Simulation summary

When a substitutional sulfur impurity in α-cobalt metal is calculated with GGA-PBEsol, the site-projected magnetic moment at the solute, μ$_{solute}$ is 0.1 μ_B and the change in total magnetic moment due to the defect is -2.0 μ_B. We ran GGA-PBEsol on interstitial B in Ni (space group Fm-3m) (in the lowest form on its migration path) and found that its site-projected magnetic moment at the solute, μ$_{solute}$ is 0.0 μ_B and its change in total magnetic moment due to the defect is -2.5 μ_B.